First-principles data

## hexagonal BaF2 in P-62m
PBE results
theoretical density: 5.30 g/cm³
E_hull (compound itself excluded from the hull): 49 meV per atom
E_coh: 5.25 eV/atom
measured: BaF2 (Fm-3m): cohesive energy = 367.4 kcal/mol; BaF2 (cubic, Fm-3m): density = 4.83 g/cm³ (298 K)

## monoclinic B2Be2CaO6 in C2/c
r2SCAN results
theoretical density: 2.80 g/cm³
E_hull (compound itself excluded from the hull): 44 meV per atom
E_coh: 6.46 eV/atom

## tetragonal Ca2FN in I41/amd
r2SCAN results
theoretical density: 3.07 g/cm³
E_hull (compound itself excluded from the hull): -71 meV per atom
E_coh: 4.72 eV/atom

## rhombohedral GaLuMgO4 in R3m
r2SCAN results
theoretical density: 6.63 g/cm³
E_hull (compound itself excluded from the hull): 37 meV per atom
E_coh: 5.85 eV/atom

## FePS in P21/c
r²SCAN+rVV10 results
theoretical density: 5.10 g/cm³
E_hull (compound itself excluded from the hull): 14 meV per atom
E_coh: 4.35 eV/atom
measured: density = 4.84 g/cm³ (arsenopyrite type, 298 K, X-ray density)

## sulvanite Cu3S4V in P-43m
r2SCAN results
theoretical density: 3.95 g/cm³
E_hull (compound itself excluded from the hull): -124 meV per atom
E_coh: 4.24 eV/atom
measured: density = 3.86 g/cm³ (sulvanite)

## tetragonal S4Se2Si4Sn in I-4m2
r2SCAN results
theoretical density: 2.70 g/cm³
E_hull (compound itself excluded from the hull): 88 meV per atom
E_coh: 4.01 eV/atom

## HfOF2 in I4122
r²SCAN+rVV10 results
theoretical density: 4.70 g/cm³
E_hull (compound itself excluded from the hull): 159 meV per atom
E_coh: 6.69 eV/atom

## NaTi3TeS4 in P21/m
r2SCAN results
theoretical density: 3.84 g/cm³
E_hull (compound itself excluded from the hull): 19 meV per atom
E_coh: 4.72 eV/atom
DOS(EF): 0.29 per eV per atom

## orthorhombic Ag3Cl2Cs4InTe4 in C222
r2SCAN results
theoretical density: 5.21 g/cm³
E_hull (compound itself excluded from the hull): 30 meV per atom
E_coh: 2.91 eV/atom

## beta-SrCN2 in R-3m
PBE results
theoretical density: 3.02 g/cm³
E_hull (compound itself excluded from the hull): -401 meV per atom
E_coh: 5.85 eV/atom

## LiMn6Bi6 in P-62m
PBE results
theoretical density: 9.13 g/cm³
E_hull (compound itself excluded from the hull): 249 meV per atom
E_coh: 2.91 eV/atom
DOS(EF): 0.45 per eV per atom

## CsCl·2H2O in P4mm
r²SCAN+rVV10 results
theoretical density: 2.86 g/cm³
E_hull (compound itself excluded from the hull): 17 meV per atom
E_coh: 3.51 eV/atom

## orthorhombic AuO2Rb in Cmcm
r²SCAN+rVV10 results
theoretical density: 6.34 g/cm³
E_coh: 3.48 eV/atom
measured: density = 6.2 g/cm³ (KCuO2 type, X-ray diffraction)

## orthorhombic BiHfO6Ta in Pna21
PBEsol results
theoretical density: 9.40 g/cm³

## Ba2HfTe4 in C2/m
r²SCAN+rVV10 results
theoretical density: 6.08 g/cm³
E_coh: 4.52 eV/atom
DOS(EF): 0.067 per eV per atom

## monoclinic Cd5Cs2S6 in Pm
r2SCAN results
theoretical density: 4.51 g/cm³
E_hull (compound itself excluded from the hull): 114 meV per atom
E_coh: 2.74 eV/atom

## orthorhombic As3BiMn2Sr2 in Imm2
r²SCAN+rVV10 results
theoretical density: 6.08 g/cm³
E_coh: 3.71 eV/atom

## monoclinic ClF3O in Cm
r²SCAN+rVV10 results
theoretical density: 2.62 g/cm³
E_hull (compound itself excluded from the hull): 29 meV per atom
E_coh: 1.94 eV/atom

## D019 Al3Ti
PBE results
theoretical density: 3.37 g/cm³
E_hull (compound itself excluded from the hull): 85 meV per atom
E_coh: 4.21 eV/atom
DOS(EF): 0.62 per eV per atom
measured: Al3Ti (I4/mmm): density = 3.35 g/cm³

## cubic CuLi2Sb in F-43m
r2SCAN results
theoretical density: 5.30 g/cm³
E_hull (compound itself excluded from the hull): 23 meV per atom
E_coh: 2.87 eV/atom

## orthorhombic BaCuPb3Pd4 in Cmcm
r2SCAN results
theoretical density: 10.14 g/cm³
E_hull (compound itself excluded from the hull): 75 meV per atom
E_coh: 3.78 eV/atom
DOS(EF): 0.47 per eV per atom

## monoclinic AlCrLi2O4 in C2/m
r²SCAN+U results
theoretical density: 3.89 g/cm³
E_hull (compound itself excluded from the hull): 5 meV per atom

## rhombohedral Br3IrTe6 in R-3c
r²SCAN+D4 results
theoretical density: 5.70 g/cm³
E_hull (compound itself excluded from the hull): 42 meV per atom

## FeI2 in P-3m1
r²SCAN+rVV10 results
theoretical density: 5.44 g/cm³
E_hull (compound itself excluded from the hull): 38 meV per atom
E_coh: 2.92 eV/atom
measured: density = 5315 kg/m³, or 5.315 g/cm³ (hexagonal, 298 K), cohesive energy = 2.47 eV per atom (heats of formation)

## orthorhombic PrRu4Si2 in Cmmm, ISPIN = 1
PBE results
theoretical density: 8.77 g/cm³
DOS(EF): 0.91 per eV per atom

## cubic Al4CaNa in F-43m
r2SCAN results
theoretical density: 2.27 g/cm³
E_coh: 3.08 eV/atom
DOS(EF): 0.60 per eV per atom

## CeFeB4 in Cmmm
r2SCAN results
theoretical density: 6.59 g/cm³
E_hull (compound itself excluded from the hull): 48 meV per atom
E_coh: 6.07 eV/atom
DOS(EF): 0.24 per eV per atom

## tetragonal Fe4O11Sr4 in I4/mmm
r²SCAN+U results
theoretical density: 5.33 g/cm³
E_hull (compound itself excluded from the hull): 10 meV per atom

## hexagonal ordered K0.5Na0.5S in P63/mmc
r²SCAN+rVV10 results
theoretical density: 2.01 g/cm³
E_hull (compound itself excluded from the hull): 26 meV per atom
E_coh: 3.11 eV/atom

## orthorhombic N2TaU in Pnma
r2SCAN results
theoretical density: 14.65 g/cm³
E_hull (compound itself excluded from the hull): -49 meV per atom
E_coh: 7.24 eV/atom
DOS(EF): 0.43 per eV per atom

## rhombohedral B2EuHfO6 in R-3
r2SCAN results
theoretical density: 6.15 g/cm³
E_hull (compound itself excluded from the hull): -9 meV per atom
E_coh: 6.96 eV/atom